When P-3m1 Pr2O2Se(0001) on Fm-3m SrF2(111) is calculated with r2SCAN+rVV10 with HSE06 band edges (remark: 4f levels left out), the barrier height for holes going from Pr2O2Se to SrF2 is 4.63 eV and the barrier height for electrons going from SrF2 to Pr2O2Se is -1.44 eV.
We ran r2SCAN+rVV10 with HSE06 band edges on a Ni2Si (001)/cubic ZrO2 (110) stack (remark: this method failed a lab check: a barrier's change between two metals on one substrate) and found that its n-type Schottky barrier height is 1.13 eV and its p-type Schottky barrier height is 3.87 eV.
We ran r2SCAN+rVV10 with HSE06 band edges on the Ta2O5 (111)/Sr2Si (100) interface and found that its barrier height for holes going from Ta2O5 to Sr2Si is -3.37 eV and its barrier height for electrons going from Sr2Si to Ta2O5 is 0.53 eV.
We ran r²SCAN on Se in place of Ge or Si at the interface of Ge on Si(110) (1.59×10¹⁴ per cm²) and found that its E_seg (from bulk Si) is -0.08 eV, its E_seg (from bulk Ge) is 0.04 eV and its solute energy difference (germanium interior minus silicon interior) is -0.12 eV.
When Se substituting for Si at the TiN(001)/Si(001) interface (1.35 x 10^14 cm^-2) is calculated with HSE06 (remark: a lone dopant may differ; an idealized interface; the same calculation in r2SCAN failed its lab check), the n-type SBH is 0.71 eV and the p-type Schottky barrier height is 0.44 eV.
We ran r2SCAN with HSE06 band edges on TaC on c-BN(001) (remark: this method failed its lab check) and found that its n-type Schottky barrier height is 2.38 eV and its p-type Schottky barrier height is 3.40 eV.
When crystalline NbTiC2 in contact with a-ZrO2, with 4.5 O/nm² at the interface is calculated with r²SCAN (remark: a learned potential made the glass), the vacuum WF of the gate electrode with the dielectric removed is 5.058 eV.
When the Ho/ZnSe (110) interface is calculated with r²SCAN, the specific interfacial energy is -4.43 J/m2.